At the vdW-DF-cx level, Fe5Sn2Si in Cmmm (remark: not the ground state) shows a magnetization M of 0.20 μB/atom. According to r2SCAN, In$_{3}$BP$_{2}$As$_{2}$ in Cmm2, No. 35 has an electron effective mass m* of 0.24 m_0. According to AM05, CsKSe in P4/nmm, No. 129 (with the lattice vectors of CsTlSe) has a strong optical absorption onset E$_{onset}$ at 10 μm⁻¹ of 3.189 eV, a reflectance at 589 nm of 15.08 %, a real part of the complex refractive index at 589 nm of 2.270, an extinction coefficient k at 589 nm of 0.002, a real part of the complex refractive index at 193 nm of 1.077 and an extinction coefficient k at 193 nm of 0.912. At the r2SCAN+D3(BJ) level, HfTiSnS₆ in Cm, #8 shows a mean atomic volume of 21.6 Å³ per atom. According to TM, In$_{3}$Ga$_{4}$Sb$_{3}$As$_{4}$ in R3m, No. 160 (remark: doubtful: it includes the strain energy of another functional's geometry) has a heat of formation of -0.13 eV per atom. At the r2SCAN level, PdAu$_{2}$ in C2/m, No. 12 (uniaxially strained by -3.6% along [010], zero transverse strain) shows a density of states within about 0.2 eV of the Fermi energy of 0.317 states/eV per atom and a uniaxial stress (tension positive) of -7.812 GPa. According to HSE06, Y$_{4}$Ge$_{3}$ in I-43d, No. 220 (at p = 1.5 GPa) (remark: doubtful: the average over energy may be far from the value at the Fermi level itself, and can even change the other way) has a density of states within about 0.4 eV of the Fermi energy of 0.356 states/eV per atom. According to PET-OMat-S (machine-learned potential), Al$_{4}$PAsSb$_{2}$ in I-42m, No. 121 has an incompressibility of 59 GPa.